r2SCAN+rVV10 predicts that a 6-atom Zn cluster on monolayer MoTe2 (lowest form found, unreacted with the surface) (remark: this method missed its lab check; a larger cell may hold a lower, longer shape) has a binding energy per atom against isolated adatoms (positive if bound) of 0.37 eV, an energy to detach one atom as an isolated adatom of 0.44 eV, an energy per atom relative to the bulk metal of 1.11 eV, a binding energy per atom against free atoms (positive if bound) of 0.58 eV, an energy to split into adsorbed clusters of 4 and 2 atoms of 0.74 eV and an energy to split into adsorbed clusters of 3 and 3 atoms of 0.53 eV.
rev-vdW-DF2 gives a cluster of 6 tungsten atoms on hydroxylated monoclinic HfO<sub>2</sub>(-111) with terminal and bridging OH densities of 2.3 and 2.3 per nm² (lowest form found, unreacted with the surface) (remark: the same calculation in r2SCAN+rVV10 missed its lab check; rests on an intact structure that is metastable against reacting with the surface; a lower structure may have been missed) a binding energy per atom against isolated adatoms (positive if bound) of 3.20 eV, an energy to detach one atom as an isolated adatom of 3.98 eV, an energy per atom relative to the bulk metal of 2.84 eV, a binding energy per atom against free atoms (positive if bound) of 5.89 eV, an energy to split into adsorbed clusters of 4 and 2 atoms of 5.31 eV and an energy to split into adsorbed clusters of 3 and 3 atoms of 5.60 eV.
DFT (PBEsol) gives Ti 2-mer on clean Si(100) reconstructed p(2×2) with buckled dimers (lowest form found, unreacted with the surface) (remark: the same calculation in r2SCAN+rVV10 missed its lab check; may include a change of the surface itself; an atom lies within the surface; the intact adatom is only metastable; rests on an intact structure that is metastable against reacting with the surface; the flat form isn't level) a binding energy per atom against isolated adatoms (positive if bound) of -0.48 eV and an energy to detach one atom as an isolated adatom of -0.95 eV.
DFT (PBEsol) gives Pd_n (n = 3) on bare rutile-phase TiO<sub>2</sub>(110) (lowest form found, unreacted with the surface) (remark: the same calculation in r2SCAN+rVV10 missed its lab check; depends on the slab's thickness) a binding energy per atom against isolated adatoms (positive if bound) of 0.69 eV, an energy to detach one atom as an isolated adatom of 1.21 eV, an energy per atom relative to the bulk metal of 1.90 eV and a binding energy per atom against free atoms (positive if bound) of 2.55 eV.
r2SCAN+rVV10 gives a 6-atom manganese nucleus on the clean distorted cubic TaN(100) surface (lowest form found, unreacted with the surface) (remark: this method missed its lab check; a larger cell may hold a lower, longer shape; rests on an intact structure that is metastable against reacting with the surface; the slab's magnetism may be an artefact; a soft, vacancy-free slab, unlike the real crystal) a binding energy per atom against isolated adatoms (positive if bound) of 0.69 eV.
HSE06+D3(BJ)//r2SCAN+rVV10 predicts that a 2-atom Mn cluster on β-Si3N4(10-10) with 4.5 NH2 and 4.5 NH per nm² (lowest form found, unreacted with the surface) (remark: the same calculation in r2SCAN+rVV10 missed its lab check) has a binding energy per atom against isolated adatoms (positive if bound) of 0.23 eV, an energy to detach one atom as an isolated adatom of 0.47 eV and a binding energy per atom against free atoms (positive if bound) of 0.85 eV.
RPBE predicts that a 3-atom Pd cluster on bare C54-TiSi<sub>2</sub>(001) (lowest form found, including any reaction with the surface) (remark: the same calculation in r2SCAN+rVV10 missed its lab check; may include a change of the surface itself; it reacts with the surface, and a lower structure may well be missing; the thin slab distorts; the surface is metastable, as it has a lower form) has a binding energy per atom against isolated adatoms (positive if bound) of -0.20 eV and a binding energy per atom against free atoms (positive if bound) of 3.92 eV.
DFT (PBEsol) predicts that a 5-atom Sb cluster on monolayer MoSe2 (lowest form found, unreacted with the surface) (remark: the same calculation in r2SCAN+rVV10 missed its lab check) has a binding energy per atom against isolated adatoms (positive if bound) of 2.23 eV, an energy to detach one atom as an isolated adatom of 1.67 eV, a binding energy per atom against free atoms (positive if bound) of 2.56 eV and an energy to split into adsorbed clusters of 3 and 2 atoms of 2.47 eV.
DFT (PBEsol) predicts that the clean RuAl(110) surface with an adsorbed Fe_4 cluster (lowest form found, unreacted with the surface) (remark: the same calculation in r2SCAN+rVV10 missed its lab check) has a binding energy per atom against isolated adatoms (positive if bound) of 0.17 eV, an energy to detach one atom as an isolated adatom of 0.47 eV, an energy per atom relative to the bulk metal of 0.75 eV, a binding energy per atom against free atoms (positive if bound) of 4.91 eV and an energy to split into adsorbed clusters of 2 and 2 atoms of 0.57 eV.
rev-vdW-DF2 predicts that Mg_5 on the (101) face of α-cristobalite SiO<sub>2</sub>, single silanol number 4.9 OH/nm² (lowest form found, unreacted with the surface) (remark: the same calculation in r2SCAN+rVV10 missed its lab check; may include a change of the surface itself) has a binding energy per atom against isolated adatoms (positive if bound) of 0.31 eV, an energy to detach one atom as an isolated adatom of 0.41 eV, an energy per atom relative to the bulk metal of 0.90 eV, a binding energy per atom against free atoms (positive if bound) of 0.47 eV and an energy to split into adsorbed clusters of 3 and 2 atoms of 1.02 eV.
r2SCAN+rVV10 predicts that Cu 6-mer on clean Ge(100) reconstructed p(2×2) with buckled dimers (lowest form found, unreacted with the surface) (remark: this method missed its lab check; an atom lies within the surface; includes the cost of raising sunken adatoms to the surface; rests on an intact structure that is metastable against reacting with the surface) has a binding energy per atom against isolated adatoms (positive if bound) of -0.02 eV.
DFT (PBEsol) predicts that the clean GaN(10-10) surface with an adsorbed Nb_5 cluster (lowest form found, unreacted with the surface) (remark: the same calculation in r2SCAN+rVV10 missed its lab check; the intact adatom is only metastable; a larger cell may hold a lower, longer shape) has a binding energy per atom against isolated adatoms (positive if bound) of 0.64 eV and an energy to detach one atom as an isolated adatom of 0.90 eV.